Computed values

Within rev-vdW-DF2, BCl3 adsorbed on bare NiSi(010), in the setting Pnma, whose b is the shortest axis (coverage 0.89 per nm², intact) (remark: not checked against measurements; the thin slab distorts; the surface is metastable, as it has a lower form; at best metastable, as a reacted form is lower in r2SCAN+rVV10) is found to have an energy of adsorption, negative when adsorption is favorable of -1.39 eV. Within r2SCAN+rVV10, the etch step (*Si)SiF3 + H2O(g) → *SiH + SiF3(OH)(g) (H2O breaking the last Si-Si back bond; once the site has reacted with 2 F2) on Si(100)-(2×1), with one F on each dimer atom (1.18 nm² cell) (remark: the saddle covers only a later part of the step) is found to have a ZPE correction to the activation energy from the adsorbed state of -0.01 eV and a zero-point correction to the barrier measured from the separated reactants of 0.07 eV. the aqueous cleavage of the Si-F bond of Si(OSiH3)3-F (a cluster model of fluorinated SiO2) by water (helped by F⁻) (3 further explicit waters, etchant at 1 mol/L, associative path) was studied in r2SCAN-D4/SMD//B3LYP-D4 (remark: this method missed its lab check; the change with temperature is unreliable), where its base-10 logarithm of the per-bond Eyring rate in s⁻¹ at 80 °C and an etchant concentration of 1 mol L⁻¹ equals 3.8. monolayer GeS in the SnS structure (in a form with no polar shift, on the polar form's lattice) was studied in HSE06 on r2SCAN+rVV10 geometries (remark: not checked against measurements), where its total-energy difference E − E(polar) equals 824.44 meV per 4-atom cell. Within PBEsol on rescaled r2SCAN geometries, a freestanding [110]-oriented nanowire, 1.51 nm in diameter, of metallic silver in Fm-3m (30-atom repeat unit, axial transport at 300 K) (remark: not checked against measurements) is found to have a conductance in the ballistic limit of 21.7 G₀, an area-normalized ballistic conductance of 0.967 ×10¹⁵ S/m², a ballistic conductance per unit area relative to bulk of 1.05 and a conductivity relative to bulk at the same constant relaxation time of 0.908. An O atom (bonded to 1 In, 1 Ga and 2 Zn; 3.87 Å from the defect) at an O vacancy (charge 0; the missing O was bonded to 1 In, 1 Ga and 1 Zn; nearest metals Ga at 1.6 Å, Zn at 1.8 Å, In at 2.0 Å, Zn at 3.4 Å and Ga at 3.5 Å) in a-InGaZnO (In:Ga:Zn = 1:2:1) was studied in LAK on r2SCAN geometries (remark: such values missed their lab check; a learned potential made the glass; the sign means little, as η is near 1), where its ¹⁷O NMR quadrupolar coupling parameter C_Q equals -1.40 MHz. An O atom (in ClH3MoO3; bonded to H and Mo; donating an H bond to O) of the adsorbed product of the step O-MoCl2(OH)2* + H2O → O-MoCl(OH)3* + HCl (earlier: MoCl5 binds at O-H and loses Cl as HCl, then H2O replaces the grafted group's Cl with OH, releasing HCl (twice)) on SiO2(101) (α-cristobalite, single SiOH: 4.9 nm⁻²) (adsorbed at a surface density of 0.61 × 10¹⁴ per cm²) was studied in PBEsol ΔSCF on r2SCAN+rVV10 geometries (remark: its lab check passed, but had no case like this; the product may have lower forms), where its O 1s core-electron binding energy (CEBE) from the adsorbate-free substrate's vacuum level on a scale anchored to one measured line equals 537.34 eV and its O 1s chemical shift referenced to the substrate's own O 1s line equals -0.60 eV. The etch step (*C)3Si(OH) + HF(g) → (*C)2SiF(OH) + *CH (HF breaking the Si-C back bond) on 4H-SiC(0001) with a monolayer of OH (one on each top-layer Si) (computational cell spanning 0.98 nm² in the surface plane) was studied in transition-state theory on r2SCAN+rVV10 (remark: this method missed its lab check on barriers; on the hexagonally stacked one of this polytype's two terraces), where its log10(r/s⁻¹) for barrier crossing per vacant site from the gas at 1 Torr and 25 °C equals -46.1, its log10(r/s⁻¹) for barrier crossing per vacant site from the gas at 1 Torr and 250 °C equals -25.4, its log10(r/s⁻¹) for barrier crossing per vacant site from the gas at 1 Torr and 600 °C equals -14.3, its log10(k/s⁻¹) for barrier crossing from the adsorbed state at 25 °C equals -44.3, its log10(k/s⁻¹) for barrier crossing from the adsorbed state at 250 °C equals -19.9 and its log10(k/s⁻¹) for barrier crossing from the adsorbed state at 600 °C equals -7.0. Within HSE, Rh at the La position in A-type lanthanum sesquioxide is found to have a minimum Rh–O interatomic distance in charge state -4 of 2.06 Å and a distance of the Rh atom from the lattice site, charge -4 of 1.33 Å. Within transition-state theory on r2SCAN+rVV10, one Ar atom in amorphous phase of Ta2O5 (closest guest–host pair Ar···O at 2.47 Å, in one cell's bottleneck, bounded by a ring of 5 Ta plus 5 O and centred 1.99 Å from the nearest atom of the glass without the guest) (remark: not checked against measurements; a learned potential made the glass; bonds of the glass change; uncertain by an order of magnitude or more; a real film may be far more permeable) is found to have a log₁₀ gas permeability in mol·m/(m²·s·Pa), that cell, dilute limit, 25 °C of -69.7, a log₁₀ gas permeability in mol·m/(m²·s·Pa), that cell, dilute limit, 200 °C of -49.2 and a log₁₀ gas permeability in mol·m/(m²·s·Pa), that cell, dilute limit, 400 °C of -38.9. Within harmonic transition-state theory on optB88-vdW//rev-vdW-DF2, SiH4* + Cl* → SiH3* + HCl* on Mo(110) predosed to 8.9 Cl per nm² (1.12 nm² of surface per periodic cell) (remark: the same calculation in rev-vdW-DF2 missed its lab check on clean surfaces' barriers; the layer rearranges into a higher form than its reference, and a lower one may exist; a lower path, on which other bonds change too, may exist; only an estimate, as no saddle converged) is found to have a log10 of the reverse rate constant in s⁻¹ at 300 °C, per site at unit coverages of 1.2. Ge-Si bond oxidation in an aqueous medium with HO2⁻ as the oxidant (SiGe represented by a Ge(GeH3)2(OH)-SiH3 cluster) (3 more waters included explicitly, 1 mol dm⁻³ etchant, oxidation proceeds stepwise) was studied in ωB97M-V/SMD//B3LYP-D4 (remark: this method missed its lab check; a lower path may exist; ωB97M-V's barriers for Ge and SiGe are far above those from measured etch rates), where its gas-phase electronic contribution to ΔG‡ at 25 °C equals 24.4 kJ mol⁻¹, its solvation contribution to the Gibbs free energy of activation (implicit solvent, 25 °C) equals 7.1 kJ mol⁻¹, its ΔZPE term of the free-energy barrier ΔG‡ at 25 °C equals -3.3 kJ mol⁻¹, its thermal enthalpy contribution to ΔG‡ at 25 °C equals -0.8 kJ mol⁻¹ and its −TΔS contribution to ΔG‡ at 25 °C equals 2.7 kJ mol⁻¹. Within r2SCAN+rVV10, rutile TiO2 (25% of the full epitaxial strain for a WO2 substrate applied to a (001) film, I-4 symmetry, ideal rutile axes ordered a ≤ b) (remark: not checked against measurements; its symmetry isn't settled) is found to have a unit cell parameter a of 4.660 Å, a lattice constant b of 4.660 Å, a c of 2.925 Å and a V per formula unit of 31.76 Å^3. Within RPBE//rev-vdW-DF2, CH2CHC on the silicon-terminated IrSi(011) surface, Miller index referred to axes b < a < c (remark: the same calculation in rev-vdW-DF2 missed its lab check) is found to have a formation energy relative to CH4(g) and H2(g) of 4.15 eV. an unsupported (10-10) nanosheet of 6 cation layers taken from the wurtzite polymorph of AlN (P6_3mc) (2×1 supercell, 3 HF adsorbed on each surface per 31 Å² cell) was studied in r2SCAN+rVV10 (remark: not checked against measurements), where its layer-averaged cation Bader charge (cation layer 1 from the surface, mean of top and bottom) equals 2.43 e, its layer-averaged cation Bader charge (cation layer 2 from the surface, mean of top and bottom) equals 2.42 e and its layer-averaged cation Bader charge (cation layer 3 from the surface, mean of top and bottom) equals 2.42 e. the gas-phase dissociative electron attachment e⁻ + SeH(OtBu) → Se(OtBu)⁻ + H was studied in r2SCAN-D4//ωB97X-D3(BJ) (remark: not checked against measurements), where its thermochemical threshold at 0 K equals 1.15 eV. the aqueous cleavage of the B-N bond of B(OH)2-NHBH2 (a cluster model of boron nitride) by HF2⁻ (3 further explicit waters, etchant at 1 mol/L, associative path) was studied in DLPNO-CCSD(T)/CBS//B3LYP-D4 plus ωB97M-V/SMD solvation (remark: this method missed its lab check), where its Gibbs free energy barrier at 25 °C (largest rise from the reactants or any preceding minimum) equals 67.4 kJ mol⁻¹ and its base-10 logarithm of the per-bond Eyring rate in s⁻¹ at 25 °C and an etchant concentration of 1 mol L⁻¹ equals 1.0. Within HSE06 on r2SCAN geometries, a Zn atom (bonded to 4 O; 3.61 Å from the defect) at interstitial H (charge -1; as a hydroxyl; nearest metals Zn at 2.6 Å, In at 2.7 Å, In at 2.7 Å, Ga at 3.0 Å and Ga at 3.3 Å) in low-density amorphous InGaZnO4 (5.24 g/cm³) (remark: such values missed their lab check; a learned potential made the glass; metals trap two of the electrons, and in HSE06 such forms are almost never as stable as charge +1; includes a lasting rearrangement of the glass) is found to have a zinc-67 quadrupolar coupling C_Q of 18.1 MHz. Within RPBE//rev-vdW-DF2, the reaction Ir(EtCp)(cod)* → Ir(EtCp)* + cod* on Ir(111) precovered with 5.0 O per nm² (1.61 nm² cell, cod: 1,5-cyclooctadiene) (remark: the barrier may be too high, as the path starts above the reactants' lowest state; DFT didn't follow the whole path) is found to have an activation energy from the adsorbed reactant of 2.61 eV. cyclo[CH2CH2CH2CH2CH2]* + * → cyclo[CH2CH2CH2CH2CH]* + H* over Rh(111) was studied in rev-vdW-DF2 (remark: this method missed its lab check), where its activation energy from the adsorbed reactant equals 0.60 eV and its transition-state level on the energy profile, with the gas-phase reactant as zero equals -0.04 eV. the Σ83 (119)[1-10] symmetric tilt grain boundary in diamond-cubic C was studied in GGA-PBEsol (remark: not checked against measurements; a lower structure may exist), where its γGB equals 3.299 J/m2. Within r2SCAN-D4//PBE0-D3(BJ), the gas-phase reaction PtI2 → PtI + I (remark: not checked against measurements; spin-orbit coupling is treated only roughly; the program warned about an electronic state) is found to have a bond dissociation enthalpy, ΔH_298 of 271.3 kJ mol⁻¹. Within LAK on r2SCAN geometries, a Zn atom (bonded to 4 O; 3.39 Å from the defect) at an O vacancy holding one H (charge -1; as H on metal; the missing O was bonded to 3 Ga; nearest metals Ga at 1.8 Å, Ga at 1.9 Å, Ga at 2.3 Å, Zn at 3.1 Å and Zn at 3.2 Å) in amorphous gallium zinc oxide with an atomic Ga:Zn ratio of 1:1 (remark: such values missed their lab check; a learned potential made the glass; metals trap two of the electrons, and in HSE06 such forms are almost never as stable as charge +1) is found to have a zinc-67 quadrupolar coupling C_Q of 10.4 MHz. Within r2SCAN+rVV10 on rescaled PBEsol geometries, the tungsten impurity atom on the (111) facet of copper in Fm-3m (surface: vicinal (332) (unreconstructed), step: B (close-packed, triangular microfacet), terrace width: 11.7 Å, line density: 1 W/7.6 Å of step, site: substitutional W_Cu in the step edge) is found to have an atomic magnetic moment of tungsten of 1.6 μB.